A dilute Pt solute in Rh in Fm-3m was studied in r2SCAN (remark: it replaces Rh), where its E_sol relative to the pure solute element equals -0.10 eV, its enthalpy of solution at saturation equals 0.01 eV, its ΔV on adding the solute equals 1.6 Å³ per solute atom and its maximum binding energy between the solute and a neighbouring vacancy equals 0.10 eV.

A dilute Cu dopant in V12Al3C8 in P6_3/mcm was studied in r2SCAN (remark: it replaces Al; with a chemical potential of -0.76 eV for the replaced atom), where its E_sol relative to the pure solute element equals 0.26 eV.

Within r2SCAN, a dilute Si dopant in Nb4AlC3 MAX phase (remark: it replaces Al; with a chemical potential of -0.49 eV for the replaced atom) is found to have an E_sol relative to the pure solute element of 0.04 eV.

Within r2SCAN+rVV10, a dilute Al dopant in 2H graphite (carbon) (remark: it replaces C) is found to have an E_sol relative to the pure solute element of 5.96 eV, an enthalpy of solution at saturation of 6.35 eV, a ΔV on adding the solute of 7.8 Å³ per solute atom and a maximum binding energy between the solute and a neighbouring vacancy of 7.97 eV.